Computed values

Li2Ni3SbO8 (R-3) was studied in r2SCAN+U, where its μ_0M_s equals 0.25 T.